Simulation summary

With DFT (PBEsol), we obtain for wurtzite GaP (-0.75% biaxial strain parallel to (10-10)) a minimum optical phonon frequency ω_min at the Γ point (imaginary modes negative) of 72.13 cm-1.

Calculations on ordered Hf0.25Ti0.75Sn2 in P422 with r²SCAN+D3(BJ)-ATM yield a V/N of 23.3 Å3/atom.

Calculations on Na4RaP2 in R-3m (-3% uniaxial strain along [1-100], other dimensions held) with HSE06 hybrid DFT yield a minimum optical phonon frequency ω_min at the Γ point (imaginary modes negative) of 56.29 cm-1.

With HSE06 hybrid DFT, we obtain for MgNb2B6 in P6/mmm a calculated E_gap of 0.00 eV.

With HSE06 hybrid DFT, we obtain for Ti3WN2 in Imma a calculated E_gap of 0.00 eV.

With r2SCAN meta-GGA, we obtain for SbRh3 in Pm-3m (+2.4% biaxial strain parallel to (001)) a minimum optical phonon frequency ω_min at the Γ point (imaginary modes negative) of 95.52 cm-1.

With DFT (PBEsol), we obtain for Zr6NiIn2 in P-62m a second-order elastic constant C33 of 159.8 GPa, a second-order elastic constant C44 of 44.09 GPa, a polycrystalline Poisson's ratio ν (Hill average) of 0.319, a longitudinal sound velocity v_l (polycrystalline) of 4.787 km s⁻¹, a v_t (polycrystal) of 2.470 km s⁻¹ and a Debye temperature (elastic) of 299.1 K.

Calculations on ScAuTe2 in R-3m with BLYP yield a V/N of 35.7 Å3/atom.